r2SCAN+rVV10 predicts that Mn5GeSi2 (space group No. 38) has a lowest antisite pair formation energy of -0.07 eV.